We ran r²SCAN on Hf2SrBaO6 (space group P4/mmm) (applied [110]–[001] shear of +4.5%) (remark: doubtful: the result may have an error that comes from the set-up or the analysis) and found that its mean electron effective mass is 0.48 electron masses.
When a two-dimensional crystal of InYTe2Cl2 (isotropic in-plane strain of +4.8%) is calculated with revPBE, the mean electron effective mass is 0.59 electron masses.
When GaB2N3 (space group Fmm2) is calculated with LAK, the mean electron effective mass is 0.56 electron masses.
We ran GGA-PBEsol on GeSiO4 (space group F-43m) and found that its mean electron effective mass is 0.48 electron masses.
When NiHfO3 (space group R-3) is calculated with r²SCAN (remark: doubtful), the mean electron effective mass is 2.69 electron masses.
When NbTaSc2O8 (space group P2) is calculated with LDA, the mean electron effective mass is 1.91 electron masses.
We ran LDA on SnTi2PbO6 (space group P4/mmm) (remark: doubtful) and found that its mean electron effective mass is 0.64 electron masses.
As measured, unstrained TiBaO3 (phase not stated) has an electron mass of 10 m_e (smallest effective mass, slightly oxygen-deficient). We ran GGA-PBEsol on TiBaO3 (space group C2221) (under biaxial strain of +1.6% in the (001) plane) and found that its mean electron effective mass is 0.74 electron masses.